Computed values

r2SCAN-D4//PBE0-D3(BJ) run on gas-phase reaction SeH2 + NH3 → SeH(NH2) + H2 (remark: not checked against measurements) finished: reaction enthalpy at 298 K = 104.2 kJ/mol
r2SCAN+rVV10//PBE0-D3(BJ) run on gas-phase reaction Al(CH3CH(CH2)CH3)2(hfac) → Al(CH3CH(CH2)CH3)(hfac) + CH3CH(CH2)CH3, hfac: hexafluoroacetylacetonate (remark: not checked against measurements) finished: reaction enthalpy at 298 K = 211.5 kJ/mol
ωB97M(2)//PBE0-D3(BJ) run on gas-phase reaction MoOBr2 → MoBr2 + O (remark: not checked against measurements) finished: reaction enthalpy at 298 K = 673.0 kJ/mol
ωB97M(2)//PBE0-D3(BJ) run on gas-phase reaction La(iPrCp)3 + NH3 → La(iPrCp)2(NH2) + iPrCpH (remark: not checked against measurements) finished: reaction enthalpy at 298 K = 136.9 kJ/mol
ωB97M-V//ωB97X-D3(BJ) run on vapor-phase reaction of Ir(acac)(CO)2 with SiH4 to form the oxidative-addition product IrH(SiH3)(acac)(CO)2, acac: acetylacetonate (remark: this method missed its lab check on transition metals' reaction enthalpies) finished: enthalpy of reaction at 298 K = -36.0 kJ/mol, ΔG of reaction at 100 °C and 1 bar = 12.0 kJ/mol, ΔG of reaction at 200 °C and 1 bar = 25.5 kJ/mol, ΔG of reaction at 300 °C and 1 bar = 39.0 kJ/mol, ΔG of reaction at 400 °C and 1 bar = 52.3 kJ/mol
PBE0-D3(BJ)//ωB97X-D3(BJ) run on vapor-phase ligand metathesis of SiHCl3 with Al(C2H5)3 giving SiCl3CH2CH3 and AlH(C2H5)2 (remark: not checked against measurements) finished: enthalpy of reaction at 298 K = -29.5 kJ/mol
r2SCAN-D4//ωB97X-D3(BJ) run on protolytic elimination of HCl from MoOCl3 + CH3OH to form MoO(CH3O)Cl2 in the gas phase (remark: the same calculation in ωB97M-V missed its lab check on transition metals' reaction enthalpies) finished: enthalpy of reaction at 298 K = -3.7 kJ/mol
ωB97M(2)//PBE0-D3(BJ) run on gas-phase reaction LaF3 + H2O → LaF2(OH) + HF (remark: not checked against measurements) finished: reaction enthalpy at 298 K = 59.9 kJ/mol
ωB97M-V//ωB97X-D3(BJ) run on gas-phase protolysis Ir(MeCp)(chd) + HCOOH → Ir(HCOO)(chd) + MeCpH, MeCpH: 1-methylcyclopentadiene, chd: 1,3-cyclohexadiene (remark: this method missed its lab check on transition metals' reaction enthalpies) finished: enthalpy of reaction at 298 K = 122.5 kJ/mol, ΔG of reaction at 100 °C and 1 bar = 115.2 kJ/mol, ΔG of reaction at 200 °C and 1 bar = 113.3 kJ/mol, ΔG of reaction at 300 °C and 1 bar = 111.4 kJ/mol, ΔG of reaction at 400 °C and 1 bar = 109.5 kJ/mol
PW6B95-D3(BJ)//ωB97X-D3(BJ) run on gas-phase ligand exchange Cu(iPr-amd) + AlH3 → CuH + AlH2(iPr-amd), iPr-amd: N,N'-diisopropylacetamidinate (remark: not checked against measurements) finished: enthalpy of reaction at 298 K = -151.8 kJ/mol
ωB97M(2)//PBE0-D3(BJ) run on gas-phase reaction ZnCl(OiPr) → ZnHCl + Me2CO (remark: not checked against measurements) finished: reaction enthalpy at 298 K = 72.5 kJ/mol
PBE0-D3(BJ)//ωB97X-D3(BJ) run on the gas-phase silylation MoO2I2 + Si2H6 → MoO2(SiH3)I + SiH3I (remark: not checked against measurements; a species has a lower, rearranged form) finished: enthalpy of reaction at 298 K = 41.8 kJ/mol
CCSD(T)//PBE0-D3(BJ) run on gas-phase reaction SiMe3(OEt) + H2O → SiMe3(OH) + EtOH (remark: not checked against measurements) finished: reaction enthalpy at 298 K = 7.1 kJ/mol
ωB97M-V//PBE0-D3(BJ) run on gas-phase reaction SbH3 + NH3 → SbH2(NH2) + H2 (remark: not checked against measurements) finished: reaction enthalpy at 298 K = 37.9 kJ/mol, ΔG_rxn at 298 K and 1 bar = 41 kJ/mol, ΔG_rxn at 500 K and 1 bar = 42 kJ/mol, ΔG_rxn at 700 K and 1 bar = 42 kJ/mol
CCSD(T)//PBE0-D3(BJ) run on gas-phase reaction Al(CH3CH(CH2)CH3)2Br → AlBr + CH3CH(CH3)CH2CH2CH(CH3)CH3 (remark: not checked against measurements) finished: reaction enthalpy at 298 K = 89.4 kJ/mol
optB88-vdW//PBE0-D3(BJ) run on gas-phase reaction Al(CH3CH2CH2CH2)(CH3)2 → Al(CH3CH2CH2CH2)(CH3) + CH3 (remark: not checked against measurements) finished: reaction enthalpy at 298 K = 326.7 kJ/mol
ωB97M(2)//PBE0-D3(BJ) run on gas-phase reaction SiCl3(OiPr) → SiCl3(OH) + propene (remark: not checked against measurements) finished: reaction enthalpy at 298 K = 71.8 kJ/mol
r2SCAN-D4//PBE0-D3(BJ) run on gas-phase reaction Cu(dmap)2 → CuH(dmap) + CH3N(CH3)CH2C(CH3)O, dmap: 1-dimethylamino-2-propoxide (remark: not checked against measurements) finished: reaction enthalpy at 298 K = 199.1 kJ/mol
ωB97M-V//PBE0-D3(BJ) run on the gas-phase reaction AlI3 + H2S → AlI2(SH) + HI (remark: not checked against measurements) finished: reaction enthalpy at 298 K = 30.7 kJ/mol, ΔG_rxn at 298 K and 1 bar = 28 kJ/mol, ΔG_rxn at 500 K and 1 bar = 25 kJ/mol, ΔG_rxn at 700 K and 1 bar = 22 kJ/mol
PBE0-D3(BJ) run on the gas-phase reaction SiPh(OMe)3 + HF → SiPhF(OMe)2 + MeOH (remark: not checked against measurements) finished: reaction enthalpy at 298 K = -36.8 kJ/mol, ΔS(298 K, 1 bar) for the reaction = 29 J/(mol K)
rev-vdW-DF2//PBE0-D3(BJ) run on gas-phase reaction IrH(PF3)4 → Ir(PF3)4 + H (remark: not checked against measurements) finished: reaction enthalpy at 298 K = 335.7 kJ/mol
r2SCAN-D4//PBE0-D3(BJ) run on gas-phase reaction Be(OEt)2 → Be(OH)(OEt) + C2H4 (remark: not checked against measurements) finished: reaction enthalpy at 298 K = 57.9 kJ/mol
PBE0-D3(BJ) run on gas-phase reaction GaMe2Cl + NH3 → GaMe2(NH2) + HCl (remark: not checked against measurements) finished: reaction enthalpy at 298 K = 88.1 kJ/mol, ΔS(298 K, 1 bar) for the reaction = -1 J/(mol K)
PBE0-D3(BJ) run on gas-phase reaction Ni(acac)2 → Ni(acac)(CH3) + CH3C(O)CHCO, acac: acetylacetonate (remark: not checked against measurements; a ground state's spin is unsure) finished: reaction enthalpy at 298 K = 282.7 kJ/mol, reaction entropy change, ΔSr, at 298 K and 1 bar = 249 J/(mol K)
r2SCAN-D4//PBE0-D3(BJ) run on the gas-phase reaction Si(CH3)3(OH) → Si(CH3)2(O) + CH4 (remark: not checked against measurements) finished: reaction enthalpy at 298 K = 160.6 kJ/mol
PBE0-D3(BJ) run on gas-phase reaction CoO → Co + O (remark: not checked against measurements) finished: reaction enthalpy at 298 K = 359.1 kJ/mol, reaction entropy change, ΔSr, at 298 K and 1 bar = 109 J/(mol K)
CCSD(T)//PBE0-D3(BJ) run on gas-phase reaction WOF4 + SiH4 → W(O)HF3 + SiH3F (remark: not checked against measurements) finished: reaction enthalpy at 298 K = 8.6 kJ/mol
r2SCAN-D4//ωB97X-D3(BJ) run on gas-phase reaction Si(CH3)3(NHSi(CH3)3) + cyclo[OSiH2OSiH2OSiH2OSiH2] → Si(CH3)3(NHSiH2OSiH2OSiH2OSiH2OSi(CH3)3), second reactant: a molecular model of a siloxane ring of four Si; surface modeled: silica (remark: not checked against measurements) finished: enthalpy of reaction at 298 K = -41.0 kJ/mol
CCSD(T)//ωB97X-D3(BJ) run on the gas-phase ligand exchange WOCl4 + Al(C2H5)3 → WO(C2H5)Cl3 + Al(C2H5)2Cl (remark: not checked against measurements) finished: enthalpy of reaction at 298 K = -92.6 kJ/mol
PW6B95-D3(BJ)//ωB97X-D3(BJ) run on the gas-phase oxidative addition Ru(CO)3 + NH3 → RuH(NH2)(CO)3 (remark: the same calculation in ωB97M-V missed its lab check on transition metals' reaction enthalpies) finished: enthalpy of reaction at 298 K = -108.6 kJ/mol
ωB97M-V//ωB97X-D3(BJ) run on the gas-phase oxidative addition Ru(tmm)(CO)2 + CH3OH → RuH(CH3O)(tmm)(CO)2, tmm: trimethylenemethane (remark: this method missed its lab check on transition metals' reaction enthalpies; a species has a lower, rearranged form) finished: enthalpy of reaction at 298 K = 79.3 kJ/mol, ΔG of reaction at 100 °C and 1 bar = 144.1 kJ/mol, ΔG of reaction at 200 °C and 1 bar = 161.5 kJ/mol, ΔG of reaction at 300 °C and 1 bar = 178.7 kJ/mol, ΔG of reaction at 400 °C and 1 bar = 195.7 kJ/mol
optB88-vdW//PBE0-D3(BJ) run on the gas-phase reaction CH3C(CH3)NCCH → CH3C(CH2)NCCH + H finished: reaction enthalpy at 298 K = 341.7 kJ/mol